DFT results

compound  symmetry  system  theory  lattice parameter a [Å]  cell parameter along the b axis [Å]  c-axis lattice parameter [Å]  calculated density [g/cm³]  mean NN distance [Å]  shortest Mg–neighbor distance in the first coordination shell [Å]
Zn$_{2}$CdMg$_{3}$O$_{6}$  Cm  biaxial ε$_{∥}$ = -1.2%, (001) plane  PBEsol  17.07  3.268  5.320  4.611  1.978  1.929